RPBE run on Σ19 (331) twin boundary in B20 CoSi (remark: not checked against measurements; the boundary was relaxed in a higher electronic state) finished: grain boundary energy = 1.413 J/m²
PBEsol on rescaled r2SCAN geometries (VASP) run on hexagonal silicon (P6_3/mmc), Sc_Si at the (0001) I3 (T2) stacking fault, q = -1, with respect to the same defect in the bulk (remark: not checked against measurements; a lower structure may be missing) finished: site energy (1.2 Å from the fault's middle, in hexagonal stacking) = 0.120 eV, site energy (2.0 Å from the fault's middle, in cubic stacking) = -0.202 eV